Crystal; Symmetry; Case; Method; Li nearest-neighbour distance at the dislocation core (q = +1) [angstrom]; Löwdin charge on Li at the dislocation core in charge state +1 [e]; Core-centre distance of the minimum-energy site, charge +1 [angstrom]; Excess Voronoi volume of its most stable site in the clean dislocation core, for charge state +1 [%]
SiC; F-43m; interstitial Li at the C core of the 30° Shockley partial, Burgers vector 1/6⟨112⟩, line along ⟨110⟩, glide plane (111), core structure: glide set, with its core atoms paired along the line, one defect per 12.3 Å of line; DFT-r2SCAN; 2.15; 0.80; 0.7; 1.6